Sc2Co3Ga9 [C2/c] by r²SCAN -> nearest neighbours (Co–Ga) 2.42 Å, nearest neighbours (Sc–Ga) 2.87 Å
Y3MnNi8 [R3m] by r²SCAN -> nearest neighbours (Ni–Ni) 2.43 Å, nearest neighbours (Mn–Ni) 2.77 Å, nearest neighbours (Y–Ni) 2.78 Å
Y4PdPt5 [C2/m] by r²SCAN -> reflectance (450 nm) 50 %, reflectance (550 nm) 51 %, reflectance (633 nm) 49 %, reflectance (650 nm) 49 %
CrBrCl [Cm] by HSE06 -> sizes of the largest moments within atomic spheres (Cr) 3.46 μB